With r²SCAN, we obtain for VTi3Si2Ge2 [Pm] (on the lattice of HfTi3Si2Ge2) a density of states N(E) averaged over approximately E_F ± 0.2 eV of 0.539 states/eV per atom.
Calculations on MnFeCo3Pd3 [Pmmm] (+3% shear strain between [100] and [001]) with DFT-LDA yield a density of states N(E) averaged over approximately E_F ± 0.2 eV of 1.273 states/eV per atom, an electron spin polarization in an energy window around E_F of -2.88 %, a largest atomic spin magnetic moment of 2.848 Bohr magnetons, a ΔE vs. the undeformed cell of 4.738 meV/atom and a shear stress τ of 4.228 GPa.
Calculations on BaSrCrBiSe6 [F-43m] with r²SCAN yield a density of states N(E) averaged over approximately E_F ± 0.2 eV of 0.779 states/eV per atom, an electron spin polarization in an energy window around E_F of 25.80 % and a largest atomic spin magnetic moment of 2.924 Bohr magnetons.
With PW91, we obtain for a sheet of NbOTe (on the lattice of NbOSe) a density of states N(E) averaged over approximately E_F ± 0.2 eV of 1.133 states/eV per atom.
Calculations on Ni₂AsBr [P6̄m2] with r²SCAN yield a density of states N(E) averaged over approximately E_F ± 0.2 eV of 0.802 states/eV per atom and a Fermi-surface average of v_F of 2.924 10⁵ m/s.
Calculations on V₂Co₃Cu₃ [C2/m] (uniaxial strain ε = -4.5% along [001]) with RPBE yield a density of states N(E) averaged over approximately E_F ± 0.2 eV of 0.633 states/eV per atom.
Calculations on Cd₂PF [R3̄m] (P = 5 GPa) with DFT-LDA (remark: doubtful) yield a density of states N(E) averaged over approximately E_F ± 0.2 eV of 0.045 states/eV per atom.
With GGA-PBEsol, we obtain for SrTiPt₂Ga₂ [Imm2] (P = 0.5 GPa) a density of states N(E) averaged over approximately E_F ± 0.2 eV of 0.671 states/eV per atom.
Calculations on Cs₂WTlF₆ [Fm3̄m] with GGA-PBEsol yield a density of states N(E) averaged over approximately E_F ± 0.2 eV of 1.612 states/eV per atom.
With r²SCAN, we obtain for Mo₂Co [Fm3̄m] (P = 16 GPa) a density of states N(E) averaged over approximately E_F ± 0.2 eV of 1.099 states/eV per atom.
Calculations on PtReSe₄ [P2/m] with r²SCAN+rVV10 yield a density of states N(E) averaged over approximately E_F ± 0.2 eV of 0.542 states/eV per atom.
Calculations on Sn₄Ge₃ [C2/m] with GGA-PBE yield a density of states N(E) averaged over approximately E_F ± 0.2 eV of 0.479 states/eV per atom.
Calculations on MnRuPtCo [P4mm] with DFT-LDA (remark: not the ground state) yield a density of states N(E) averaged over approximately E_F ± 0.2 eV of 1.245 states/eV per atom, a Fermi-surface average of v_F of 2.454 10⁵ m/s, an electron spin polarization in an energy window around E_F of 8.82 % and a largest atomic spin magnetic moment of 3.120 Bohr magnetons.
With rev-vdW-DF2, we obtain for a two-dimensional crystal of HfVS₃Se a density of states N(E) averaged over approximately E_F ± 0.2 eV of 0.492 states/eV per atom, an electron spin polarization in an energy window around E_F of 49.44 % and a largest atomic spin magnetic moment of 0.861 Bohr magnetons.
Calculations on CaCu5-type YCu₅ ((0001) in-plane biaxial strain of -1%) with optB88-vdW (remark: doubtful: the average over energy may be far from the value at the Fermi level itself, and can even change the other way) yield a density of states N(E) averaged over approximately E_F ± 0.2 eV of 0.514 states/eV per atom.
Calculations on Sr₂NbSnO₆ [P4/mmm] with GGA-PBEsol yield a density of states N(E) averaged over approximately E_F ± 0.2 eV of 0.323 states/eV per atom.
Calculations on ScBN₂ [P3̄m1] (using the AlBN₂ cell parameters) with DFT-LDA (remark: doubtful) yield a density of states N(E) averaged over approximately E_F ± 0.2 eV of 0.504 states/eV per atom.
Calculations on Ta₂Si [P3̄m1] with GGA-PBE yield a density of states N(E) averaged over approximately E_F ± 0.2 eV of 0.411 states/eV per atom and a Fermi-surface average of v_F of 4.722 10⁵ m/s.
With DFT-LDA, we obtain for GaBPAs [P3m1] ((0001) in-plane biaxial strain of -1.6%) a density of states N(E) averaged over approximately E_F ± 0.2 eV of 0.162 states/eV per atom, a Fermi-surface average of v_F of 4.144 10⁵ m/s, a ΔE vs. the undeformed cell of 6.176 meV/atom and a mean biaxial stress (tension positive) of -3.512 GPa.
Calculations on Cu₂ScPd [P4/mmm] with GGA-PBE yield a density of states N(E) averaged over approximately E_F ± 0.2 eV of 0.852 states/eV per atom and a Fermi-surface average of v_F of 3.034 10⁵ m/s.
Calculations on TiC [P6̄m2] with GGA-PBE yield a density of states N(E) averaged over approximately E_F ± 0.2 eV of 0.202 states/eV per atom and a Fermi-surface average of v_F of 2.604 10⁵ m/s.
With GGA-PBE, we obtain for ScLuTi₂O₆ [P3̄m1] ((101̄0) in-plane biaxial strain of +2.4%) a density of states N(E) averaged over approximately E_F ± 0.2 eV of 0.481 states/eV per atom, an electron spin polarization in an energy window around E_F of 55.99 %, a largest atomic spin magnetic moment of 0.369 Bohr magnetons and a mean biaxial stress (tension positive) of 5.808 GPa.
Calculations on Ni₂Cu₂N [P4/mmm] (uniaxial strain ε = +1.6% along [110]) with GGA-PBEsol (remark: doubtful) yield a density of states N(E) averaged over approximately E_F ± 0.2 eV of 0.668 states/eV per atom and an electron spin polarization in an energy window around E_F of -33.66 %.
With rev-vdW-DF2, we obtain for SnCdTe₂ [P6̄m2] a density of states N(E) averaged over approximately E_F ± 0.2 eV of 0.218 states/eV per atom.